- Ga1 Li1 O4 Si1 in No. 24, at 3 GPa: DFT-PBEsol conduction-band effective mass 0.42 m_e
- rubidium selenide in No. 194, at 0.5 GPa: DFT-PBE conduction-band effective mass 0.24 m_e
- alpha-NaH2N, +4.5% uniaxial strain along [001]: DFT-PBE conduction-band effective mass 0.45 m_e
- Pt1 S4 Ti1 in No. 10, on the lattice of ZrPtS4: PBE+D3(BJ) (remark: doubtful: the gap is so narrow that the bands may be inverted) conduction-band effective mass 1.35 m_e
- Cl8 Sc1 V1 in No. 3: DFT-PBE conduction-band effective mass 2.70 m_e
- O3 Sc1 Y1 in No. 194: DFT-PBE conduction-band effective mass 0.54 m_e
- Hg1 Pb1 Te2 in No. 160, +2.4% biaxial strain in the (0001) plane: DFT (LDA) conduction-band effective mass 0.26 m_e
- ordered W0.5Mo0.5O3 in No. 103, +1% biaxial strain in the (001) plane: DFT (LDA) (remark: doubtful: the result may have an error that comes from the set-up or the analysis) conduction-band effective mass 0.22 m_e
- Ca2 In2 O5 in No. 46, +1% biaxial strain in the (001) plane, other dimensions held: DFT-PBE conduction-band effective mass 0.32 m_e
- Ge2 Hf1 O6 Zr1 in No. 160, at 6 GPa: DFT-PBE conduction-band effective mass 0.67 m_e
- O2 Rb1 Sc1 in No. 194: DFT-r2SCAN conduction-band effective mass 0.67 m_e
- CdZnTe2 in R3m: DFT-PBEsol conduction-band effective mass 0.07 m_e
- Cd4 Pb1 S4 Se1 in No. 119: PBE+D3 conduction-band effective mass 0.20 m_e
- cubic titanium dioxide in No. 225: PBE+rVV10L conduction-band effective mass 0.72 m_e [measured: TiO2 (anatase, I41/amd): electron mass 1 m_e (approximate)]
- NbOBrI, sheet, +0.75% biaxial strain in its plane: DFT-PBEsol conduction-band effective mass 0.61 m_e
- In2GaAlO6 in P-6m2: DFT-PBEsol conduction-band effective mass 0.23 m_e
- Lu1 O7 Sc1 Si2 in No. 5, +3% biaxial strain in the (001) plane, other dimensions held: vdW-DF-cx conduction-band effective mass 2.38 m_e
- Hf1 O8 Ti1 Zr2 in No. 21, -3% uniaxial strain along [100], other dimensions held: DFT-r2SCAN conduction-band effective mass 0.90 m_e
- Br3 Cl3 Cs2 Pb2 in No. 8, +0.8% biaxial strain in the (100) plane: DFT (LDA) conduction-band effective mass 0.26 m_e
- O5 Sn1 W1 in No. 31, -3% biaxial strain in the (001) plane: vdW-DF2 conduction-band effective mass 0.44 m_e
- CaAl2HfO6 in Imm2: DFT (LDA) conduction-band effective mass 1.05 m_e
- matlockite-type SrFBr in No. 129: DFT-PBEsol conduction-band effective mass 0.32 m_e
- BaCaZr2O6 in Amm2: DFT-PBEsol conduction-band effective mass 0.78 m_e
- TiSiO4 in P2, -2.4% uniaxial strain along [010]: DFT-PBEsol conduction-band effective mass 1.68 m_e
- Ba1 F4 Hg1 in No. 166: GLLB-SC conduction-band effective mass 0.77 m_e
- ZnAl2S4 in Fd-3m: DFT (LDA) conduction-band effective mass 0.42 m_e
- 24R-SiC in R3m, at 16 GPa: DFT-r2SCAN conduction-band effective mass 0.46 m_e [measured: SiC (α, wurtzite, P63mc) at ambient pressure: electron mass 0.6 m_e]
- La2 Mg1 O4 in No. 139, -0.8% biaxial strain in the (001) plane: DFT-r2SCAN conduction-band effective mass 0.55 m_e
- ordered Ge1.5Si1.5N4 in No. 5: PBE+D3(BJ) conduction-band effective mass 0.39 m_e
- O4 S2 Sn1 Sr2 Zr1 in No. 87: DFT-r2SCAN conduction-band effective mass 0.39 m_e
- PbGe3Se4 in Pm, +3% biaxial strain in the (001) plane: rev-vdW-DF2 conduction-band effective mass 0.31 m_e
- Ga3 In2 N8 Sc3 in No. 6: DFT-PBEsol conduction-band effective mass 0.22 m_e